DFT results

| compound | space group | functional | remark | energy of mixing from Ag5F4Br and Na5F4Br in the I4/m structure [meV/atom] |
|---|---|---|---|---|
| Na4AgF4Br | Cm | HSE06 hybrid DFT | doubtful: the cell and its end members may not have kept one structure | -2.853 |